First-principles data

When a 6-atom Ta cluster on monolayer WS2 (lowest heaped or upright form) is calculated with r²SCAN+rVV10 (remark: the program warned about an electronic state), the minimum intra-cluster Ta-Ta bond length is 2.59 Å, the shortest distance to a surface S atom is 2.42 Å, the total Bader charge of the cluster is 2.25 e, the cluster net spin magnetic moment from Hirshfeld analysis is 1.5 Bohr magnetons and the E_adh, frozen free-cluster reference (positive = bound) is 6.55 eV.
We ran DFT-PBEsol on the band of the symmetric Hf-N stretch of N bonded to two C and Hf (mixed with the rock of CH3 bonded to N; one mode per cell) at the reacting site after the step Si-H* + Hf(NMe2)4 → Si-Hf(NMe2)3* + HNMe2 on Si0.5Ge0.5(100)-(2×1) with the single dangling bond of every dimer atom passivated by H (cell area 1.2 nm²) (remark: not checked against measurements; one random arrangement of the alloy; the product may have lower forms) and found that its IR band intensity per simulation cell (electric field along the surface normal) is 2.8 km/mol.
When an O atom (bonded to 3 In; to 3 In and 1 Ga without the defect; 3.97 Å from the defect) at interstitial H (charge -1; as H on metal; nearest metals In at 1.9 Å, Ga at 2.4 Å, In at 2.6 Å, Ga at 2.9 Å and In at 3.0 Å) in amorphous In-Ga mixed oxide with a molar In-to-Ga ratio of 2:1 is calculated with LAK on r²SCAN geometries (remark: such values missed their lab check; a learned potential made the glass; usually not the lowest form at this charge), the NQCC C_Q for ¹⁷O is 1.65 MHz.
When the step in which adsorbed MoI4 and adsorbed SiH3 react to give adsorbed MoI3 and adsorbed SiH3I on Si-terminated tetragonal MoSi2(112) is calculated with optB88-vdW//rev-vdW-DF2 (remark: the same calculation in rev-vdW-DF2 missed its lab check; a lower path, on which other bonds change too, may exist; no saddle, as the path falls straight to the products; further bonds break past the saddle), the forward barrier on the proposed reaction coordinate, measured from the reactants adsorbed apart from each other is 0.45 eV.
We ran PBE0-D3(BJ)//ωB97X-D3(BJ) on the gas-phase ion-pair formation e⁻ + AlCl2(Me-amd) → AlCl(Me-amd)⁺ + Cl⁻ + e⁻ (Me-amd: N,N'-dimethylacetamidinato) (remark: not checked against measurements) and found that its thermochemical onset at 0 K is 7.32 eV.
We ran r²SCAN+rVV10 on SiMe3(NEt2) adsorbed on bare Cu2O(111) (intact molecule, surface coverage 0.81 nm^-2) (remark: the surface is metastable, as it has a lower form) and found that its adsorbate charge state from Bader charge analysis (net charge, electron gain negative) is 0.11 e and its vacuum level shift upon adsorption is -1.28 eV.
When an O atom (bonded to 1 In and 4 Zn; 2.73 Å from the defect) at interstitial H (charge -1; as H on metal; nearest metals Zn at 1.7 Å, Zn at 1.7 Å, Zn at 2.9 Å, In at 2.9 Å and Zn at 3.1 Å) in amorphous In-Zn oxide (In:Zn = 1:3) is calculated with HSE06 on r²SCAN geometries (remark: such values missed their lab check; a learned potential made the glass; usually not the lowest form at this charge), the NQCC C_Q for ¹⁷O is 1.39 MHz.
When TiCl4 on F-terminated monoclinic HfO2(-111), 18.3 F per nm² (intact molecule, surface coverage 0.76 nm^-2) is calculated with RPBE-D3//r²SCAN+rVV10 (remark: not checked against measurements; partly dissociated, with a bond stretched by over 18%; the surface is metastable, as it has a lower form; a bond of the surface opens), the adsorption energy (negative if bound) is -0.37 eV.
We ran r²SCAN+rVV10 on a Ru atom (bonded to 4 O) of intact adsorbed RuO4 on pristine Mo(110) (surface concentration Γ = 0.89 nm⁻²) (remark: partly dissociated, with a bond stretched by over 18%; at best metastable, as a reacted form is lower) and found that its minimum Ru–O bond length is 1.65 Å, its Ru-O bond length (max) is 2.08 Å and its height z (z = 0 at the top heavy atom of the adsorbate-free surface) is 2.7 Å.
We ran ωB97M(2)//PBE0-D3(BJ) on the gas-phase reaction IrCp(CO)(PH3) → IrCp(PH3) + CO (remark: not checked against measurements; a species has a lower, rearranged form) and found that its bond-breaking enthalpy at 298 K is 305.2 kJ/mol.
When a Ge dangling bond (backed by two Ge and one O) near the interface of HfO2 on Ge(001) (0.3 Å into the Ge from interface 2, the lower (001) face of Ge against HfO2) is calculated with DFT-r2SCAN (remark: one site in one model; one charge is only metastable; the same calculation in HSE06 failed its lab check on Si and SiC), the thermodynamic transition level ε(+1/0) relative to the Ge valence band maximum is -0.43 eV and the thermodynamic transition level ε(0/-1) relative to the Ge valence band maximum is -0.15 eV.
When an O atom (bonded to 1 In and 3 Zn; 3.51 Å from the defect) at interstitial H (charge +1; as a hydroxyl; nearest metals Zn at 2.4 Å, Zn at 2.4 Å, In at 2.5 Å, Zn at 2.8 Å and In at 2.9 Å) in a-In–Ga–Zn–O with cation ratio In:Ga:Zn = 5:1:6 is calculated with DFT-r2SCAN (remark: such values missed their lab check; a learned potential made the glass), the NQCC C_Q for ¹⁷O is -2.93 MHz and the quadrupolar asymmetry is 0.46.
We ran HSE06 on r²SCAN geometries on an O atom (bonded to 1 In, 1 Ga and 1 Zn; 3.30 Å from the defect) at interstitial H (charge -1; as a hydroxyl; nearest metals Ga at 2.4 Å, Zn at 2.6 Å, In at 2.8 Å, Ga at 3.1 Å and Zn at 3.3 Å) in InGaZnO4 (amorphous) (remark: such values missed their lab check; a learned potential made the glass; metals trap two of the electrons, and in HSE06 such forms are almost never as stable as charge +1; includes a lasting rearrangement of the glass) and found that its NQCC C_Q for ¹⁷O is -4.77 MHz.
When a heterobilayer with BN on top of polar CuInP2Se6 (√7×√7 on 1×1, 19° twist, polar layer lattice-matched by strain, its polarization P directed away from BN, contact at its Cu-free surface) is calculated with rev-vdW-DF2 (remark: not checked against measurements), the valence band offset (BN VBM minus polar-layer VBM) is -0.102 eV and the BN VBM with respect to the vacuum level below the polar layer is -5.876 eV.
When the cleavage of the Ge-N bond by aqueous F⁻ in the Ge(OH)3-NHGe(OH)3 cluster model of an oxidized Ge nitride surface (explicit solvation by 3 further H2O, 1 mol dm⁻³ etchant, by an associative mechanism) is calculated with LC-ωPBE-D3(BJ)/SMD//B3LYP-D4 (remark: this method missed its lab check; the change with temperature is unreliable), the log10 of the per-bond transition state theory rate in s⁻¹ at 80 °C in 1 M etchant is 2.3.
When an O atom (neighbours Ga at 1.89 Å (which has 4 O), Ga at 2.02 Å (5 O), In at 2.14 Å (5 O), In at 2.57 Å (5 O), In at 2.60 Å (6 O); 2.68 Å from the defect) at an O vacancy holding one H (charge -1; as H on metal; the missing O was bonded to 4 In; nearest metals In at 2.0 Å, In at 2.1 Å, In at 2.2 Å, In at 2.8 Å and Ga at 3.3 Å) in amorphous In-Ga mixed oxide with a molar In-to-Ga ratio of 1:2 is calculated with LAK on r²SCAN geometries (remark: such values missed their lab check; a learned potential made the glass; metals trap two of the electrons, and in HSE06 such forms are almost never as stable as charge +1), the NQCC C_Q for ¹⁷O is 2.59 MHz and the quadrupolar asymmetry is 0.46.
When the P_Al substitutional defect at the NiAl(110)/Ru(0001) coincidence-lattice interface (Γ = 1/0.93 atoms/nm², 8:15 interface supercell, twisted by 30°, Ru lattice strained -0.2% and -2.2%) is calculated with RPBE (remark: the same calculation in r2SCAN missed its lab check; an idealized interface, with no sites tried inside the Ru; the conductor would break within itself first), the solute-induced change in the work of separation per solute atom in the Rice-Wang model, solute on the Ru side after fracture (negative = embrittling) is -0.36 eV.
We ran a collision-limit estimate on ωB97M-V//PBE0-D3(BJ) with Lindemann falloff on the gas-phase reaction Al(CH3CH(CH2)CH3)2(acac) → Al(CH3CH(CH2)CH3)2 + acac (acac: acetylacetonate) (remark: not checked against measurements) and found that its upper bound on the rate constant as log10(k/s⁻¹), 300 °C, 100 Pa N2 is -31.3.
When a Zn atom (neighbours O at 1.91, 1.94, 2.03 and 2.03 Å; nearest metal Zn at 2.95 Å; 5.06 Å from the defect) at an O vacancy holding one H (charge 0; as H on metal; the missing O was bonded to 1 Ga and 2 Zn; nearest metals Zn at 1.4 Å, Zn at 2.0 Å, Ga at 2.6 Å, Ga at 3.2 Å and Zn at 3.5 Å) in amorphous Ga-Zn mixed oxide with a molar Ga-to-Zn ratio of 1:2 is calculated with HSE06 on r²SCAN geometries (remark: a learned potential made the glass; this form is never the stable one in HSE06), the l = 0 component of the spin population in the atom's PAW augmentation sphere is 0.002 electrons, the p-electron spin moment of the atom within its PAW sphere is 0.003 electrons and the atomic d spin population ρd within the PAW radius is 0.002 electrons.
When the a fault with a vector of about [0.66 -0.34 0.19], which began as the Al-rich antiphase boundary on (1 1 1) with displacement vector 1/2[1 -1 1] in CsCl-type RhAl is calculated with DFT-r2SCAN (remark: it slid to another displacement vector as it relaxed), the excess volume per area (against the perfect crystal with as many atoms) is 0.39 Å, the minimum Al–Al separation is 2.58 Å, the shortest Al–Rh interatomic distance is 2.48 Å and the minimum Rh–Rh separation is 2.97 Å.
When breakdown of SiI2CH2CHCH2 already adsorbed on Ni/Si-terminated NiSi(111) into CH2CHCH2* and SiI2* is calculated with harmonic transition-state theory on r²SCAN+rVV10//rev-vdW-DF2 (remark: the same calculation in rev-vdW-DF2 missed its lab check on barriers; no saddle was found on the path), the log10 of the rate constant of the forward reaction in s⁻¹ at 200 °C is -1.6, the log10 of the rate constant of the forward reaction in s⁻¹ at 300 °C is 1.1 and the log10 of the rate constant of the forward reaction in s⁻¹ at 400 °C is 3.0.
When a pair made of a lattice vacancy and substitutional Se in Si (silicon) (total magnetic moment 2 μB for q = 0 and 1 μB for q = -1) is calculated with DFT-r2SCAN (remark: the spin is unsure; one charge would lose its carrier to a band; from an extrapolated curve; such values missed their lab check), the relaxation energy in charge state -1, from the equilibrium geometry of charge state 0 is 0.13 eV and the Huang–Rhys factor S for relaxation in charge state -1 from the geometry of charge state 0 is 7.7.
When a vacancy of O next to a vacancy of O in monoclinic ZrO2 (P21/c) (charge -1, spin 1/2, on the O site with 4 Zr at a mean 2.21 Å and the O site with 4 Zr at a mean 2.21 Å, about Ci symmetry, nucleus: Zr with 6 O at 2.05 to 2.29 Å, 3.36 Å from the atom with the most spin, mean of 2 alike) is calculated with r²SCAN on HSE06 geometries (remark: not checked against measurements), the e²qQ/h (⁹¹Zr) is -33.1 MHz.
When the gas-phase reaction WOF4 → WOF3 + F is calculated with ωB97M(2)//PBE0-D3(BJ), the bond-breaking enthalpy at 298 K is 537.4 kJ/mol.